Simulation summary

1. c-Si, pair made of selenium at a substitutional site and chlorine in an interstitial position, charge 0, spin 1/2, about Cs symmetry, nucleus: Cl with 1 Si at 2.06 Å, part of the defect, 3.03 Å from the atom with the most spin: HSE (remark: probably depends on the cell's size; sensitive to the k-mesh; rough, as it's sensitive to the k-mesh; the isotropic part lacks core polarization; in a test radical the isotropic part was over 25% off the all-electron value) chlorine-35 hyperfine interaction principal value closest to zero 9.13 MHz, ³⁵Cl principal hyperfine coupling constant of intermediate magnitude 9.29 MHz, largest-magnitude principal value of the ³⁵Cl hyperfine tensor 12.3 MHz